First-principles data

Task: estimate the r2SCAN-D4/SMD//B3LYP-D4 result for aqueous-phase scission of the scandium–oxygen bond in Sc(OH)F(H2O)-OSc(OH)2(H2O) (a molecular model for Sc2O3) by the HF2⁻ ion (3 additional explicit water molecules, 1 M etchant, pathway in which the metal first binds the incoming group) (remark: this method missed its lab check; includes the metal's uptake of water; the metal may hold too few waters; forms with a further bridge, which can be much lower, were left out).
Answer: ΔG‡ of TS4 (Sc–O bond scission) measured from the separated reactants at 25 °C -101.3 kJ mol⁻¹ and G(product complex) − G(separated reactants) at 25 °C -128.0 kJ mol⁻¹

Task: estimate the ωB97M-V/SMD//B3LYP-D4 result for Si–N bond rupture upon H3PO4 attack on the silicon nitride model compound Si(NH2)2(OH)-NHSiH3 in aqueous media (A-type (associative) path, +1 explicit H2O, 1 M etchant) (remark: this method missed its lab check; no saddle was found, so a constrained structure stands in for it).
Answer: ΔG‡ of TS4 (Si–N bond scission) measured from the separated reactants at 25 °C -38.1 kJ mol⁻¹

Task: estimate the ωB97M-V/SMD//B3LYP-D4 result for Si–O bond cleavage in Si(OH)3-OSi(OH)3 (a cluster model of SiO2) by HF in aqueous solution (A-type (associative) path, +1 explicit H2O, 1 M etchant) (remark: this method missed its lab check; in ωB97M-V/SMD it lies below a neighboring minimum, so is no barrier from that side).
Answer: ΔG‡ of TS4 (Si–O bond scission) measured from the separated reactants at 25 °C 31.1 kJ mol⁻¹

Q: What does ωB97M-V/C-PCM//B3LYP-D4 give for Si-Si bond cleavage in Si(SiH3)(OH)2-SiH3 (a cluster model of silicon) by HF2⁻ in aqueous solution (4 extra explicit H2O, [etchant] = 1 M, associative pathway) (remark: this method missed its lab check; in ωB97M-V/SMD it lies below a neighboring minimum, so is no barrier from that side)?
A: The ΔG‡ of TS4 measured from the separated reactants at 25 °C (step with 3 H transfers) is 25.0 kJ mol⁻¹.

Task: estimate the r2SCAN-D4/SMD//B3LYP-D4 result for Si-N cleavage by aqueous HF/HCl in a Si(CH3)(NH2)2-NHSiH3 cluster representing SiCN (explicit solvation by 3 extra waters, 1 molar etchant in preassociated form, associative channel) (remark: this method missed its lab check; no saddle was found, so a constrained structure stands in for it).
Answer: ΔG‡ of TS4 (Si–N bond scission) measured from the separated reactants at 25 °C -68.5 kJ mol⁻¹

Q: What does PBE0-D3(BJ)/SMD//B3LYP-D4 give for aqueous-phase scission of the tantalum–oxygen bond in TaO(OH)2-OTaO(OH)2 (a molecular model for Ta2O5) by the HF2⁻ ion (4 additional explicit water molecules, 1 M etchant, pathway in which the metal first binds the incoming group) (remark: this method missed its lab check; includes the metal's uptake of water; the metal may hold too few waters; forms with a further bridge, which can be much lower, were left out)?
A: The ΔG‡ of TS4 (Ta–O bond scission) measured from the separated reactants at 25 °C is -78.3 kJ mol⁻¹ and the G(product complex) − G(separated reactants) at 25 °C is -101.6 kJ mol⁻¹.

Q: What does ωB97M-V/C-PCM//B3LYP-D4 give for the H2SO4-facilitated splitting of the Si–N linkage of SiF3-NHSiH3 (a molecular model of silicon nitride) by water in aqueous media (explicit solvation by 3 extra waters, 1 molar etchant in preassociated form, associative channel) (remark: this method missed its lab check)?
A: The free energy of the fourth transition state (Si–O bond breaking with hydrogen transfer) with respect to the isolated reactants at 25 °C is 10.9 kJ mol⁻¹ and the free energy of the adduct INT4 relative to the isolated reactants at 25 °C is -11.3 kJ mol⁻¹.

Task: estimate the DLPNO-CCSD(T)/CBS//B3LYP-D4 plus ωB97M-V/SMD solvation result for acid hydrolysis of the Si–O bond in the SiO2 cluster model Si(OH)2F-OSi(OH)3 by aqueous H3O⁺ (A-type (associative) path, +1 explicit H2O, 1 M etchant) (remark: this method missed its lab check; no saddle was found, so a constrained structure stands in for it; in ωB97M-V/SMD it lies below a neighboring minimum, so is no barrier from that side; with so few waters the separated reactants lie too high, so the etchant seems too reactive).
Answer: ΔG‡ of TS4 (Si–O bond scission) measured from the separated reactants at 25 °C 91.5 kJ mol⁻¹

Q: What does LC-ωPBE-D3(BJ)/SMD//B3LYP-D4 give for the Ti–O bond-breaking step in the wet etching of TiO2 (modeled by the Ti(OH)3-OTi(OH)3 cluster) by aqueous HO2⁻ with retention of the etchant's O–O bond (3 additional explicit water molecules, 1 M etchant, pathway in which the metal first binds the incoming group) (remark: this method missed its lab check; includes the metal's uptake of water; the metal may hold too few waters; forms with a further bridge, which can be much lower, were left out)?
A: The ΔG‡ of TS4 (Ti–O bond scission) measured from the separated reactants at 25 °C is -33.0 kJ mol⁻¹.

Task: estimate the r2SCAN-D4/SMD//B3LYP-D4 result for aqueous-phase scission of the silicon–oxygen bond in SiF3-OSi(OH)3 (a molecular model for SiO2) by the OH⁻ ion (4 extra explicit H2O, [etchant] = 1 M, associative pathway) (remark: this method missed its lab check).
Answer: Gibbs energy of the fourth transition state relative to the separated reactants, Si-O breaks and 2 H transfers, 25 °C -30.6 kJ mol⁻¹ and G(product complex) − G(separated reactants) at 25 °C -78.8 kJ mol⁻¹

Task: estimate the r2SCAN-D4/SMD//B3LYP-D4 result for the aqueous cleavage of the Si-O bond of Si(OSiH3)3-OH (a cluster model of SiO2) by water (helped by H2PO4⁻) (3 further explicit waters, etchant at 1 mol/L, associative path) (remark: this method missed its lab check).
Answer: ΔG‡ of TS4 (Si–O bond scission) measured from the separated reactants at 25 °C 54.0 kJ mol⁻¹ and G(product complex) − G(separated reactants) at 25 °C 15.6 kJ mol⁻¹

Task: estimate the PBE0-D3(BJ)/SMD//B3LYP-D4 result for the wet chemical oxidation of the Cd-Te bond in CdTe (cluster model Cd(OH)(H2O)2-TeH) by aqueous Br2 (3 extra explicit H2O, [etchant] = 1 M, multistep oxidation pathway) (remark: this method missed its lab check; in ωB97M-V/SMD it lies below a neighboring minimum, so is no barrier from that side; the vibrations don't confirm a saddle; a structure keeps a stray imaginary mode; includes the metal's uptake of water; the metal may hold too few waters).
Answer: Gibbs energy of the fourth transition state relative to the separated reactants (Cd-Br forms and Cd-Te breaks, 25 °C) -160.1 kJ/mol